Task: estimate the rev-vdW-DF2 result for the reaction SiHCH3* → SiCH3* + H* on Ni(111) (remark: not checked against measurements).
Answer: reaction energy (each species adsorbed separately) -0.36 eV

Task: estimate the rev-vdW-DF2//r2SCAN+rVV10 result for the reaction O-H* + MoCl5 → O-MoCl4* + HCl at a full inhibitor layer of acetylacetone (enol) (bound by Hacac + OH* → C5H7O2* + H2O; 3.6 per nm²), less one molecule per cell, on a-Al2O3 with a surface OH coverage of 7.2 per nm² (1.11 nm² cell) (remark: not checked against measurements; a product has no bond to the surface, and might desorb; a surface atom is drawn up, over an unknown barrier; one patch of a glass that a learned potential made; the slab has a lower form).
Answer: reaction energy (from the separated reactants to the adsorbed products) -1.78 eV and reaction energy (from the separated reactants to the separated products) -1.43 eV

Q: What does RPBE//rev-vdW-DF2 give for splitting of chemisorbed SiH2I2 into adsorbed SiH2I and an iodine adatom on Si-terminated TaSi2(10-12) (remark: not checked against measurements; the surface itself rearranges)?
A: The reaction energy (each species adsorbed separately) is -0.80 eV.

Task: estimate the HSE06-D3(BJ)//r2SCAN+rVV10 result for the etch step (*Si)SiHCl2 + H(g) → *Si• + SiH2Cl2(g) (H• breaking the last Si-Si back bond) on (111) surface of silicon with one H atop every top-layer Si atom (1.15 nm² cell) (remark: not checked against measurements).
Answer: reaction energy (from the separated reactants to the separated products) -0.67 eV, reaction energy (from the separated reactants to the adsorbed products, before desorption) -1.10 eV and desorption energy of the gaseous product 0.43 eV

Q: What does r2SCAN+rVV10//rev-vdW-DF2 give for the elementary step SiHF2* + * → SiHF* + F* on Mo(110) (remark: not checked against measurements)?
A: The reaction energy (each species adsorbed separately) is -0.19 eV.

Q: What does optB88-vdW//rev-vdW-DF2 give for the reaction CH3N* → CH3* + N* on Si-terminated HfSi(210) (axes b < c < a) (remark: not checked against measurements)?
A: The reaction energy (each species adsorbed separately) is 0.27 eV.

Task: estimate the RPBE//rev-vdW-DF2 result for the splitting of surface-bound HfHN into surface-bound HfH and one nitrogen adatom on the hafnium/nitrogen-terminated (100) face of HfN (remark: this method puts whole depositions too far uphill; the program warned about an electronic state).
Answer: reaction energy (each species adsorbed separately) 2.86 eV

Q: What does RPBE//rev-vdW-DF2 give for the dissociation step *CH3C(C)NC → *CH3CC + *CN on the (110) facet of CoAl terminated by both Al and Co (remark: not checked against measurements; the program warned about an electronic state)?
A: The reaction energy (each species adsorbed separately) is -0.03 eV.

Task: estimate the optB88-vdW//rev-vdW-DF2 result for the reaction Cu(P(CH3)3)(acac)* → Cu(acac)* + P(CH3)3* on Al-terminated θ-CuAl2(001) (acac: acetylacetonate) (remark: this method puts whole depositions too far uphill; a bond is so stretched that an adsorbate may be little more than its pieces; the surface itself rearranges).
Answer: reaction energy (each species adsorbed separately) 0.03 eV

Task: estimate the optB88-vdW//r2SCAN+rVV10 result for the reaction Mo(C6H6)2 → C12H11Mo* + H* (by C-H scission) at a full inhibitor layer of acetic acid (bound by AcOH → C2H3O2* + ½ H2; 7.4 per nm²), less one molecule per cell, on bare W(110) (1.48 nm² cell) (remark: not checked against measurements; a product has no bond to the surface, and might desorb; a structure isn't fully relaxed).
Answer: reaction energy (from the separated reactants to the adsorbed products) 1.08 eV

Q: What does rev-vdW-DF2 give for on Ir(111), the step Ir(cyclo-C(CH2)CHCHCHCH)(a) → Ir(a) + cyclo-C(CH2)CHCHCHCH(a) (remark: this method puts whole depositions too far uphill)?
A: The reaction energy (each species adsorbed separately) is 0.07 eV.

Q: What does optB88-vdW//rev-vdW-DF2 give for the splitting of surface-bound NH3 into surface-bound NH2 and H on the ruthenium (0001) surface already carrying 1.3 cyclopentadienyl ligands per square nanometer (1.59 nm² cell) (remark: not checked against measurements)?
A: The reaction energy (each species adsorbed separately) is -0.23 eV.